Computed values

CsPb3Br7 (C2/m) was studied in r²SCAN+rVV10, where its electron band mass equals 0.42 m_e.
CaF2-type CoSi2 was studied in r²SCAN, where its rigidity modulus equals 79.6 GPa, its elastic modulus equals 211 GPa, its Poisson's ratio ν equals 0.32, its density equals 5.09 g/cm^3, its bulk modulus equals 198 GPa and its A^U equals 0.53. In the lab, it shows a Young's modulus of 160 GPa and a density of 4.95 g/cm³ (cubic). In the lab, CoSi2 (Fm-3m) shows a bulk modulus of 158 GPa (298 K, 660 Å film on Si(100), from fitted C11 and C12, Brillouin scattering).
NpCu5Al7 (Imm2) was studied in r²SCAN, where its neptunium 6d occupation number per atom equals 3.2, its occupied Np 6d band centre relative to E_F equals -2.91 eV, its neptunium 5f occupation number per atom equals 4.1, its occupied Np 5f band centre relative to E_F equals -0.98 eV, its copper 3d occupation number per atom equals 9.7 and its occupied Cu 3d band centre relative to E_F equals -3.87 eV.
Within r²SCAN+U, Li3Ni4SbO8 (C2/m) is found to have a spontaneous magnetization of 0.31 T.
Within r²SCAN+U, Cu3Mn(PO4)4 (Pm) is found to have a fractional change in magnetic moment per fractional change in volume of -0.18 and a bulk modulus of 27.4 GPa.
Within HSE, Mg6ZnFeO8 (P4/mmm) is found to have a largest unsigned sphere-projected magnetic moment among iron sites of 3.44 Bohr magnetons.
Sc5TiCo6 (Cmmm) was studied in r²SCAN, where its Sc 3d PDOS at E_F (states/eV/Sc atom) equals 0.28, its Ti 3d PDOS at E_F (states/eV/Ti atom) equals 0.45 and its Co 3d PDOS at E_F (states/eV/Co atom) equals 0.15.
Within r²SCAN, ordered In0.75Ga0.25 (P4/mmm) is found to have an enthalpy of formation of 0.06 eV atom⁻¹.